{"compound": "Ge1 Sc2 Se2 Te2", "system": "sheet, bilayer, one layer rotated by 180°, Se directly above Te", "method": "rev-vdW-DF2", "remark": "doubtful", "E_vac − EF [eV]": 5.42}
{"compound": "Ca1 Cl3 Cs1", "space_group": "No. 194", "method": "PBE0@PBE", "computed band gap [eV]": 7.24}
{"compound": "Ag1 Ni2 Sn1", "space_group": "No. 25", "method": "DFT (LDA)", "mean density of states in a window of roughly ±0.4 eV centred on EF [states/eV per atom]": 0.644}
{"compound": "As2 Pd1", "space_group": "No. 15", "method": "MACE-MPA-0 (machine-learned potential)", "bulk modulus K [GPa]": 81}
{"compound": "CoRhNi2Cu2", "space_group": "P3m1", "system": "1 + 1 superlattice", "method": "PET-OMat-S (machine-learned potential)", "elastic tensor component C44 [GPa]": 66.77, "ν (Hill average)": 0.309, "isotropic aggregate VP [km s⁻¹]": 5.497, "vt (polycrystal) [km s⁻¹]": 2.891, "θD from the mean sound velocity [K]": 422.1}
{"compound": "Ga1 In1 S1 Se1", "system": "sheet, bilayer, one layer rotated by 180°, Se directly above Ga", "method": "revPBE+D3(BJ)", "ionization potential (IP) [eV]": 5.77}
{"compound": "Hf1 S1 Se1", "space_group": "No. 156", "method": "rev-vdW-DF2", "elastic tensor component C44 [GPa]": 12.52}
{"compound": "Hg1 S1 Te1 Zn1", "space_group": "No. 156", "method": "DFT-PBEsol", "computed band gap [eV]": 0.00}
{"compound": "C1 N1 Ta2 W2", "space_group": "No. 10", "method": "PET-MAD-S 1.6 (machine-learned potential)", "volume per atom [Å³/atom]": 12.9}
{"compound": "Co1 Ni1 Pd1", "space_group": "No. 156", "method": "DFT (LDA)", "total magnetic moment per atom [μB/atom]": 0.90}
{"compound": "Na2 Nb1 O6 Ta1", "space_group": "No. 25", "system": "periodic 1/1 multilayer", "method": "DFT (r2SCAN)", "D_calc [g cm⁻³]": 5.580, "⟨dNN⟩ [Å]": 2.033, "a [Å]": 3.929, "b-axis lattice constant [Å]": 5.589, "lattice parameter c [Å]": 5.636, "average distance from Nb to its 6 nearest neighbors [Å]": 1.983}
{"compound": "C15 YIr2", "space_group": "Fd-3m", "method": "DFT-PBEsol", "mean density of states in a window of roughly ±0.4 eV centred on EF [states/eV per atom]": 0.710}